Calculated properties

Si3N4, recoiling N atom, β-Si3N4 structure, on a threefold axis, bonded to 3 Si, 182-atom cell at 0 K, kicked about 3° off [0001], 87° from pointing at a bonded neighbour, on a line that passes 0.1 Å from the N atom 2.9 Å ahead, one trajectory after a recoil of 17.2 eV by PBEsol on r2SCAN geometries (remark: not checked against measurements) -> total formation energy of the relaxed residual defects 9.64 eV
tetragonal (P42/nmc) HfO2 with Sn on 3.12% of the cation sites and uncompensated vacancies on 1.56% of the O sites, stress-free, one quasi-random Hf31SnO63 cell by LDA (remark: the same calculation in r2SCAN+rVV10 missed its lab check; the cell is held, and may deform if free; linear only in small fields; functionals disagree widely) -> one third of the trace of the static dielectric tensor at fixed strain 58.3, lowest eigenvalue of the clamped static dielectric tensor 19.3, intermediate principal static dielectric constant at constant strain 76.1, maximum principal static dielectric constant, strain-clamped 79.4
amorphous In-Zn-O with In:Zn = 1:1, O atom (bonded to 1 In and 3 Zn; 3.20 Å from the defect) at an O vacancy (charge 0; the missing O was bonded to 2 In and 3 Zn; nearest metals Zn at 1.7 Å, In at 2.0 Å, Zn at 2.2 Å, Zn at 2.6 Å and In at 2.6 Å) by HSE06 on r2SCAN geometries (remark: such values missed their lab check; a learned potential made the glass) -> ¹⁷O quadrupolar coupling constant C_Q -1.85 MHz
reaction Ni(Me-amd)* → Ni* + Me-amd* on Al/Ni-terminated NiAl(110) precovered with 5.3 Al(CH3) per nm², 0.94 nm² cell, Me-amd: N,N'-dimethylacetamidinate by r2SCAN+rVV10//rev-vdW-DF2 (remark: the same calculation in rev-vdW-DF2 missed its lab check on clean surfaces' barriers; the saddle has no imaginary mode on a rigid slab) -> difference in gas-referenced transition-state energy between the covered and clean surfaces (covered − clean) 0.27 eV